ZrMoSi in No. 62 by r2SCAN => resistivity at 300 K of a square wire 8 nm wide in r2SCAN, with any correction for spin-orbit coupling 54.1 μΩ cm, Drude lifetime of the electrons at 300 K in r2SCAN, with any correction for spin-orbit coupling 13.7 fs, phonon-limited resistivity at 77 K by Ziman's formula in r2SCAN, with any correction for spin-orbit coupling 4.48 μΩ cm, plasma energy in r2SCAN 2.98 eV, rise of the phonon-limited resistivity with temperature at 300 K in r2SCAN, with any correction for spin-orbit coupling 0.385 % per K, ratio of the highest to the lowest resistivity by direction in r2SCAN, with any correction for spin-orbit coupling 1.60
ZnSnO2 in C2/m by r2SCAN => bulk modulus 48 GPa
chiolite-type Na5Cr3F14 by r2SCAN+U => calculated band gap 3.3 eV
CuIn2PS2 in No. 119 by r2SCAN => lattice thermal conductivity along a at 300 K by the Boltzmann equation in r2SCAN 8.73 W/(m K), lattice thermal conductivity along b at 300 K by the Boltzmann equation in r2SCAN 8.73 W/(m K), lattice thermal conductivity along c at 300 K by the Boltzmann equation in r2SCAN 6.51 W/(m K), free path beyond which half of the heat is carried at 300 K by the Boltzmann equation in r2SCAN 168.4 nm, mean lattice thermal conductivity with one isotope of each element at 300 K by the Boltzmann equation in r2SCAN 8.01 W/(m K), share of the heat-carrying phonons' scattering that is by four-phonon collisions at 300 K by the Boltzmann equation in r2SCAN 20.1 %
Pr3CuN3 in No. 123 by r2SCAN+rVV10 => density 7.39 g/cm³, energy above competing phases 47 meV/atom, states at Fermi level 0.32 per eV per atom
ZnNb2SbTe3 in No. 6 by r2SCAN with spin-orbit coupling => mean spin splitting at the Fermi level in r2SCAN 47 meV
Rb3GdBr6 in No. 15 by HSE06 => calculated least direct gap 5.32 eV
Ga4GeSb2Se in No. 121 by r2SCAN's bands fitted to HSE06's (with spin-orbit coupling) => band gap of the bands used, in HSE06 with spin-orbit coupling 0.51 eV
Li2SrBi2 in P4/nmm by r2SCAN+rVV10 => density 6.49 g/cm³, energy above competing phases 10 meV/atom, cohesive energy 2.82 eV/atom, states at Fermi level 0.27 per eV per atom
CaNdMgTaO6 in No. 7, temperature: 300 by Boltzmann equation in r2SCAN => mean lattice thermal conductivity in r2SCAN at 300 K 3.73 W/(m K), lattice thermal conductivity in its worst direction at 300 K by the Boltzmann equation in r2SCAN 3.27 W/(m K), ratio of the best direction's lattice thermal conductivity to the worst's at 300 K by the Boltzmann equation in r2SCAN 1.26, mean width of the phonons, as a share of their frequency, at 300 K by the Boltzmann equation in r2SCAN 2.37 %, share of the lattice thermal conductivity that is tunnelling between modes at 300 K by the Boltzmann equation in r2SCAN 11.75 %
Ba2VO4 in No. 139 by r2SCAN => largest atomic moment 0.75 μB, magnetisation 0.00 T, lead of parallel spins over the best other order -65 meV per magnetic atom
Sc4C3 in I-43d by Boltzmann equation in r2SCAN+rVV10 => ratio of the best direction's lattice thermal conductivity to the worst's at 300 K by the Boltzmann equation in r2SCAN 1.00, mean width of the phonons, as a share of their frequency, at 300 K by the Boltzmann equation in r2SCAN 0.97 %, mean lattice thermal conductivity at 300 K by the Boltzmann equation in r2SCAN 11.32 W/(m K)